LiAl [I41/amd], Au substituting for Li, under -0.75% of biaxial strain in the (001) plane, 1 in 16 by PBEsol -> cell length a 4.436 angstrom, unit-cell parameter c 6.391 angstrom, avg. dopant–NN distance (8 neighbors) 2.712 angstrom, change in cell volume per atom 0.217 %
Ge1 N2 O1 Si1 [Cm, No. 8], neutral Si_{i} center, 30 atoms per supercell, pure elements as reference by PBE -> defect formation energy 3.3 eV
Ba1 Nb1 S3 [P63/mmc, No. 194] by LDA (remark: doubtful) -> electronic DOS in a window of about ±0.4 eV centered on the Fermi energy 0.318 states/eV per atom
Fe6 Li1 Si4 [R-3m, No. 166] by LAK -> electronic DOS in a window of about ±0.4 eV centered on the Fermi energy 0.392 states/eV per atom, electron spin polarization in an energy window around E_F -18.42 %, max. atomic spin moment m_s 2.424 Bohr magnetons
Al1 H4 Li1(110) surface [P-43m, No. 215], 11.3 Å thick layer by r2SCAN -> electron affinity 3.1 eV
Al3NPAs [P3m1] by PBEsol -> cell volume per atom 18 Å³/atom
Ga2CS [R3m] by HSE06@PBE -> computed E_g^dir 1.841 eV
clausthalite (PbSe), P_{Se} center, 1 out of 16 by MACE-MPA-0 (machine-learned potential) -> energy of substitution 1.9 eV
SnGeTi2O8 [P3] by SevenNet-0 (machine-learned potential) (remark: doubtful: the cell and its end members may not have kept one structure) -> mixing energy relative to GeTiO4 and SnTiO4 in the P312 structure -2.037 meV atom⁻¹
Al1 Ga1 N1 P1 [P3m1, No. 156], neutral N_{Ga} center, calculated in a cell of 36 atoms by PBE -> mean outward displacement of first-shell atoms from the defect site 0.313 angstrom, largest displacement of a host atom 0.525 angstrom
Ge3 N8 Si2 Sn1 [Pm, No. 6], neutral Sn_{Si} center (site 1 of 2), calculated in a cell of 28 atoms by PBE -> computed widest DOS gap near the Fermi level E_F 1.844 eV, computed gap between the highest occupied and lowest unoccupied levels 1.844 eV
Pt6 S1 Se10 Te1, isolated sheet by HSE06 (remark: doubtful) -> electron affinity 4.1 eV
Ge1 Si1 [R-3m, No. 166], As_{Ge} center, 1 out of 14 by MACE-MPA-0 (machine-learned potential) -> energy of substitution 0.1 eV
Ga1 In1 Se2, neutral V_{Se} center (next to 3 In) in a sheet, +2% equibiaxial in-plane strain on a 36-atom cell, with the pure elements as reservoirs by PBE+D3 (remark: doubtful: it includes the strain energy of another functional's geometry) -> defect formation energy 1.9 eV
hcp Ir [P63/mmc, No. 194] by PBE -> electronic DOS in a window of about ±0.4 eV centered on the Fermi energy 1.219 states/eV per atom
Ge1 Si7 [Pm, No. 6] by PBEsol -> computed widest DOS gap near the Fermi level E_F 0.418 eV, computed gap between the highest occupied and lowest unoccupied levels 0.418 eV